DFT results

Within transition-state theory on r²SCAN+rVV10, the reaction O-H* + HfCpCl3 → O-HfCl3* + CpH (HfCpCl3 = trichloro(cyclopentadienyl)hafnium) at a full inhibitor layer of aniline (bound by aniline + OH* → C6H6N* + H2O; 4.2 per nm²), less one molecule per cell, on amorphous HfO2 with 6.7 OH per nm² (1.19 nm² cell, gas at 10 Pa) (remark: not checked against measurements; one patch of a glass that a learned potential made; with estimated vibrations) is found to have a log10 of the site-normalised net rate (s⁻¹) at 150 °C, parallel reactions not considered of -9.3, a log10 of the site-normalised net rate (s⁻¹) at 250 °C, parallel reactions not considered of -7.9 and a log10 of the site-normalised net rate (s⁻¹) at 350 °C, parallel reactions not considered of -7.0. The reaction Ru(EtCp)2 → C14H17Ru* + H* (by C-H scission; Ru(EtCp)2 = bis(ethylcyclopentadienyl)ruthenium) at a full inhibitor layer of 1-hexene (bound by BuCHCH2 → C6H11* + ½ H2; 2.7 per nm²), less one molecule per cell, on clean copper (111) surface (1.48 nm² cell, gas at 10 Pa) was studied in transition-state theory on r²SCAN+rVV10 (remark: not checked against measurements; an unconfirmed saddle; assumes that the H is carried off; with estimated vibrations), where its log10 of the site-normalised net rate (s⁻¹) at 150 °C, parallel reactions not considered equals 0.0, its log10 of the site-normalised net rate (s⁻¹) at 250 °C, parallel reactions not considered equals 0.0 and its log10 of the site-normalised net rate (s⁻¹) at 350 °C, parallel reactions not considered equals -0.1. Within transition-state theory on optB88-vdW//r²SCAN+rVV10, the reaction AlMe2(OiPr) → AlMe(OiPr)* + Me* (AlMe2(OiPr) = isopropoxodimethylaluminium) at a full inhibitor layer of aniline (bound by aniline → C6H6N* + ½ H2; 2.7 per nm²) on clean tungsten (110) surface (1.48 nm² cell, gas at 10 Pa) (remark: not checked against measurements; an unconfirmed saddle; the inhibitors move aside, over an unknown barrier; the product can fall back, so it assumes a further step that takes 1 s; the top may be a constrained point on the way into the layer; with estimated vibrations) is found to have a log10 of the site-normalised net rate (s⁻¹) at 150 °C, parallel reactions not considered of -12.2, a log10 of the site-normalised net rate (s⁻¹) at 250 °C, parallel reactions not considered of -12.6 and a log10 of the site-normalised net rate (s⁻¹) at 350 °C, parallel reactions not considered of -13.1. Within transition-state theory on ωB97M-V//r²SCAN+rVV10, the reaction O-[C5H10F3Si]* + Ru(EtCp)2 → O-Ru(EtCp)* + [C5H10F3Si]EtCp (Ru(EtCp)2 = bis(ethylcyclopentadienyl)ruthenium) at a full inhibitor layer of (dimethylamino)dimethyl(3,3,3-trifluoropropyl)silane (bound by SiMe2(C2H4CF3)(NMe2) + H* → SiC5H10F3* + C2H7N; 2.1 per nm²), less one molecule per cell, on OH-terminated amorphous SiO2 (4.1 OH nm⁻²) (1.45 nm² cell, gas at 10 Pa) (remark: not checked against measurements; a higher saddle may lie on the way; an unconfirmed saddle; one patch of a glass that a learned potential made; the separated products may be too high; the slab has a lower form; with estimated vibrations) is found to have a log10 of the site-normalised net rate (s⁻¹) at 150 °C, parallel reactions not considered of -38.0, a log10 of the site-normalised net rate (s⁻¹) at 250 °C, parallel reactions not considered of -31.2 and a log10 of the site-normalised net rate (s⁻¹) at 350 °C, parallel reactions not considered of -26.7. Within transition-state theory on r²SCAN+rVV10, the reaction CCTBA → Co2(CO)6* + C6H10* (CCTBA = dicobalt hexacarbonyl tert-butylacetylene) at a full inhibitor layer of butanethiol (bound by BuSH → C4H9S* + ½ H2; 5.6 per nm²), less one molecule per cell, on clean TiN(100) surface (1.78 nm² cell, gas at 10 Pa) (remark: not checked against measurements; a surface atom is drawn up, over an unknown barrier; from a constrained structure, not a true saddle; its electronic state is in doubt; the final products' energy is unknown; the inhibitors move aside, over an unknown barrier; the reference layer relaxed to a lower form; with estimated vibrations) is found to have a log10 of the site-normalised net rate (s⁻¹) at 150 °C, parallel reactions not considered of -79.8, a log10 of the site-normalised net rate (s⁻¹) at 250 °C, parallel reactions not considered of -65.0 and a log10 of the site-normalised net rate (s⁻¹) at 350 °C, parallel reactions not considered of -54.9. Within transition-state theory on optB88-vdW//r²SCAN+rVV10, the reaction Si-H* + HfCp(NMe2)3 → Si-Hf(C5H5)(NMe2)2* + HNMe2 (HfCp(NMe2)3 = (cyclopentadienyl)tris(dimethylamido)hafnium) on H-terminated Si0.5Ge0.5(100)-(2×1) (one H per dimer atom) (1.22 nm² cell, gas at 10 Pa) (remark: r2SCAN+rVV10 missed its lab check on sticking probabilities; one random arrangement of the alloy; with estimated vibrations) is found to have a log10 of the site-normalised net rate (s⁻¹) at 150 °C, parallel reactions not considered of -0.4, a log10 of the site-normalised net rate (s⁻¹) at 250 °C, parallel reactions not considered of -0.8, a log10 of the site-normalised net rate (s⁻¹) at 350 °C, parallel reactions not considered of -1.0 and a log10 of the site-normalised net rate (s⁻¹) at 450 °C, parallel reactions not considered of -1.2. The reaction HfCp(NMe2)3 → C11H22HfN3* + H* (by C-H scission; HfCp(NMe2)3 = (cyclopentadienyl)tris(dimethylamido)hafnium) at a full inhibitor layer of octylphosphonic acid (bound by OctPO3H2 → PC8H18O3* + ½ H2; 5.7 per nm²), less one molecule per cell, on clean ruthenium (0001) surface (1.57 nm² cell, gas at 10 Pa) was studied in transition-state theory on r²SCAN+rVV10 (remark: not checked against measurements; from a constrained structure, not a true saddle; the final products' energy is unknown; the inhibitors move aside, over an unknown barrier; the reference layer relaxed to a lower form; with estimated vibrations), where its log10 of the site-normalised net rate (s⁻¹) at 150 °C, parallel reactions not considered equals -77.3, its log10 of the site-normalised net rate (s⁻¹) at 250 °C, parallel reactions not considered equals -63.9 and its log10 of the site-normalised net rate (s⁻¹) at 350 °C, parallel reactions not considered equals -54.7. The reaction O-H* + HfCl4 → O-HfCl3* + HCl at a full inhibitor layer of 3-hexyne (bound by hexyne + H* → C6H11*; 2.7 per nm²), less one molecule per cell, on native oxide of tungsten, modeled as amorphous WO3 with 4.1 OH per nm² (1.46 nm² cell, gas at 10 Pa) was studied in transition-state theory on optB88-vdW//r²SCAN+rVV10 (remark: not checked against measurements; one patch of a glass that a learned potential made; with estimated vibrations), where its log10 of the site-normalised net rate (s⁻¹) at 150 °C, parallel reactions not considered equals 4.1, its log10 of the site-normalised net rate (s⁻¹) at 250 °C, parallel reactions not considered equals 3.9 and its log10 of the site-normalised net rate (s⁻¹) at 350 °C, parallel reactions not considered equals 3.5. Within transition-state theory on optB88-vdW//r²SCAN+rVV10, the reaction MoO2Cl2 → MoO2Cl* + Cl* at a full inhibitor layer of benzenethiol (bound by PhSH → C6H5S* + ½ H2; 2.0 per nm²) on bare Mo(110) (1.54 nm² cell, gas at 10 Pa) (remark: not checked against measurements; the inhibitors move aside, over an unknown barrier; with estimated vibrations) is found to have a log10 of the site-normalised net rate (s⁻¹) at 250 °C, parallel reactions not considered of 4.2, a log10 of the site-normalised net rate (s⁻¹) at 400 °C, parallel reactions not considered of 4.1 and a log10 of the site-normalised net rate (s⁻¹) at 550 °C, parallel reactions not considered of 2.4.